monoclinic CuMnGaSe3 in Cm by r²SCAN (remark: without scattering by spins) -> lattice thermal conductivity κa at room temperature from r2SCAN BTE calculations 5.04 W/(m K), r2SCAN lattice thermal conductivity κL in the b direction at room temperature from the phonon Boltzmann equation 6.28 W/(m K), lattice thermal conductivity along the c axis at room temperature (BTE, r2SCAN) 5.18 W/(m K), isotopically pure average lattice thermal conductivity at room temperature (r2SCAN, BTE) 5.60 W/(m K), phonon thermal conductivity κph in the direction where it is highest, from the Boltzmann equation with r2SCAN at room temperature 6.28 W/(m K)
monoclinic Sr3Ta2O8 in C2/c by r²SCAN -> lattice thermal conductivity κa at room temperature from r2SCAN BTE calculations 3.96 W/(m K), r2SCAN lattice thermal conductivity κL in the b direction at room temperature from the phonon Boltzmann equation 3.58 W/(m K), lattice thermal conductivity along the c axis at room temperature (BTE, r2SCAN) 4.45 W/(m K), mean free path above which phonons carry half of the heat at room temperature (Boltzmann transport, r²SCAN) 55.4 nm, isotopically pure average lattice thermal conductivity at room temperature (r2SCAN, BTE) 3.99 W/(m K), four-phonon contribution to the total scattering rate of heat-carrying phonons at room temperature (BTE, r2SCAN) 4.2 %
chalcopyrite AgAlTe2 by r²SCAN -> lattice thermal conductivity κa at room temperature from r2SCAN BTE calculations 1.64 W/(m K), r2SCAN lattice thermal conductivity κL in the b direction at room temperature from the phonon Boltzmann equation 1.64 W/(m K), lattice thermal conductivity along the c axis at room temperature (BTE, r2SCAN) 1.56 W/(m K), mean free path above which phonons carry half of the heat at room temperature (Boltzmann transport, r²SCAN) 67.9 nm, isotopically pure average lattice thermal conductivity at room temperature (r2SCAN, BTE) 1.62 W/(m K), four-phonon contribution to the total scattering rate of heat-carrying phonons at room temperature (BTE, r2SCAN) 24.9 %
SrB2O4 in Pbcn by r2SCAN+rVV10 -> lattice thermal conductivity κa at room temperature from r2SCAN BTE calculations 2.33 W/(m K), r2SCAN lattice thermal conductivity κL in the b direction at room temperature from the phonon Boltzmann equation 9.72 W/(m K), lattice thermal conductivity along the c axis at room temperature (BTE, r2SCAN) 2.09 W/(m K), mean free path above which phonons carry half of the heat at room temperature (Boltzmann transport, r²SCAN) 7.5 nm, isotopically pure average lattice thermal conductivity at room temperature (r2SCAN, BTE) 4.95 W/(m K), four-phonon contribution to the total scattering rate of heat-carrying phonons at room temperature (BTE, r2SCAN) 24.0 %